Simulation summary

Within OFR2, Ni2SiGe [P21] is found to have a density of states within about 0.4 eV of the Fermi level of 0.413 states/eV per atom. Within hybrid DFT (HSE06), neutral antisite gallium on the titanium sublattice in Ti<sub>2</sub>ZnGa [P4/mmm] (32-atom host supercell) is found to have a density of states within about 0.4 eV of the Fermi level of 0.551 states/eV per atom. Within DFT (r2SCAN), MgPdGa [I4mm] is found to have a density of states within about 0.4 eV of the Fermi level of 0.271 states/eV per atom. MgTiPt6 [P4/mmm] was studied in r2SCAN+SOC, where its density of states within about 0.4 eV of the Fermi level equals 0.564 states/eV per atom. A neutral W-on-Ti antisite in W2TiMoS8 [P3m1] (48-atom cell) was studied in r2SCAN+D3(BJ), where its density of states within about 0.4 eV of the Fermi level equals 0.168 states/eV per atom. An aluminum dopant on a magnesium site in MgIrP [Pnma] (1 out of 8) was studied in hybrid DFT (HSE06) (remark: doubtful: the cell isn't fully relaxed), where its density of states within about 0.4 eV of the Fermi level equals 0.233 states/eV per atom. IrPt<sub>11</sub>Ag<sub>4</sub> [Amm2] (small pair separation) was studied in DFT (r2SCAN), where its density of states within about 0.4 eV of the Fermi level equals 0.798 states/eV per atom and its interaction energy of the pair (negative for attraction) equals -0.090 eV. An yttrium dopant on a lanthanum site in La<sub>2</sub>IrRh<sub>3</sub>Ga<sub>4</sub> [C222] (1 out of 6) was studied in DFT (r2SCAN), where its density of states within about 0.4 eV of the Fermi level equals 0.474 states/eV per atom. Within DFT-PBEsol, a gold dopant on an aluminum site (site 1 of 2) in D022 titanium trialuminide [I4/mmm] (1 out of 27) is found to have a density of states within about 0.4 eV of the Fermi level of 0.531 states/eV per atom. A neutral molybdenum vacancy defect (next to 2 Al, 4 Mo and 2 Ti) in TiMo<sub>6</sub>Al [C2/m] (24-atom host supercell) was studied in DFT (LDA), where its density of states within about 0.4 eV of the Fermi level equals 0.791 states/eV per atom. Within DFT-PBEsol, TiMoN2 [P63/mmc] is found to have a density of states within about 0.4 eV of the Fermi level of 0.401 states/eV per atom. ZrTiCu [P4/nmm] was studied in DFT-PBEsol, where its density of states within about 0.4 eV of the Fermi level equals 0.770 states/eV per atom. A tantalum dopant on a tungsten site (site 5 of 5) in W<sub>5</sub>MoN<sub>6</sub> [P3m1] (1 out of 20) was studied in DFT (r2SCAN), where its density of states within about 0.4 eV of the Fermi level equals 0.642 states/eV per atom. Within DFT (r2SCAN), a neutral Zn-on-Ga antisite in SrCa2Zn2Ga2 [R-3m] (28-atom cell) is found to have a density of states within about 0.4 eV of the Fermi level of 0.424 states/eV per atom. A zinc dopant on an iron site (next to 6 Al and 2 Ga) in ordered FeGa<sub>0.25</sub>Al<sub>0.75</sub> [Pmmm] (25% Zn-doped) was studied in BEEF-vdW, where its density of states within about 0.4 eV of the Fermi level equals 0.842 states/eV per atom, its net spin moment of the cell equals 0.000 μB and its largest spin moment on one atom equals 0.000 μB. CaNiGa<sub>4</sub> [Pmma] was studied in DFT (r2SCAN), where its density of states within about 0.4 eV of the Fermi level equals 0.287 states/eV per atom. Hf<sub>2</sub>AlN [R-3m] was studied in DFT-PBEsol, where its density of states within about 0.4 eV of the Fermi level equals 0.346 states/eV per atom. A silicon dopant on an indium site in CaInB<sub>2</sub>O<sub>6</sub> [R-3] (1 out of 4) was studied in r2SCAN+SOC, where its density of states within about 0.4 eV of the Fermi level equals 0.453 states/eV per atom. Within WC, an indium dopant on a niobium site in NbRh [P4/mmm] (25% In-doped) is found to have a density of states within about 0.4 eV of the Fermi level of 0.815 states/eV per atom. An aluminum dopant on a boron site in SrPt<sub>2</sub>B [P3<sub>2</sub>12] (1 out of 9) was studied in r2SCAN+SOC, where its density of states within about 0.4 eV of the Fermi level equals 0.353 states/eV per atom. Sr3PdGa3 [P-1] was studied in DFT (r2SCAN), where its density of states within about 0.4 eV of the Fermi level equals 0.669 states/eV per atom. An antimony dopant on a phosphorus site in cuprous phosphide [P6<sub>3</sub>cm] (1 out of 6) was studied in TASK, where its density of states within about 0.4 eV of the Fermi level equals 0.127 states/eV per atom. Within DFT-PBEsol, a neutral Mn vacancy in YMn2Ga2C [P4/mmm] (24-atom cell) (remark: doubtful) is found to have a density of states within about 0.4 eV of the Fermi level of 0.592 states/eV per atom, a spin polarisation near the Fermi level of -16.39 %, a net spin moment of the cell of 4.465 μB and a largest spin moment on one atom of 1.608 μB. A silver dopant on a zinc site (site 1 of 3) in CaZn<sub>11</sub> [I4<sub>1</sub>/amd] (1 out of 22) was studied in r2SCAN+D4, where its density of states within about 0.4 eV of the Fermi level equals 0.191 states/eV per atom. Within optPBE-vdW, neutral antisite nickel on the tantalum sublattice in Ta<sub>2</sub>Pd<sub>9</sub>Ni [P4/mmm] (48-atom host supercell) is found to have a density of states within about 0.4 eV of the Fermi level of 0.821 states/eV per atom, a spin polarisation near the Fermi level of -23.89 %, a net spin moment of the cell of 3.744 μB and a largest spin moment on one atom of 0.785 μB. Within DFT (r2SCAN), neutral antisite zinc on the germanium sublattice in BaAuZn<sub>2</sub>Ge [I4mm] (25-atom host supercell) is found to have a density of states within about 0.4 eV of the Fermi level of 0.361 states/eV per atom. PdNi<sub>3</sub>N [Cm] was studied in optPBE-vdW (remark: doubtful: the average over energy may be far from the value at the Fermi level itself, and can even change the other way), where its density of states within about 0.4 eV of the Fermi level equals 1.030 states/eV per atom. Within DFT (r2SCAN), a gadolinium dopant on a lanthanum site in LaTiGe<sub>3</sub> [P6<sub>3</sub>/mmc] (1 out of 6) is found to have a density of states within about 0.4 eV of the Fermi level of 0.288 states/eV per atom, a spin polarisation near the Fermi level of -1.46 %, a net spin moment of the cell of 6.993 μB and a largest spin moment on one atom of 7.085 μB. Within r2SCAN-L, RuIrCuAl [P4mm] is found to have a density of states within about 0.4 eV of the Fermi level of 0.765 states/eV per atom. A neutral native carbon interstitial in V<sub>4</sub>C<sub>3</sub> [Cmmm] (28-atom host supercell) was studied in TM, where its density of states within about 0.4 eV of the Fermi level equals 0.531 states/eV per atom. A copper dopant on a silver site in Ca<sub>2</sub>AgGa<sub>3</sub>Ge<sub>4</sub> [P-4m2] (25% Cu-doped) was studied in mBEEF, where its density of states within about 0.4 eV of the Fermi level equals 0.283 states/eV per atom. A neutral Ni vacancy in IrNi2Ge [P4/mmm] (32-atom cell) was studied in DFT-PBEsol, where its density of states within about 0.4 eV of the Fermi level equals 0.940 states/eV per atom.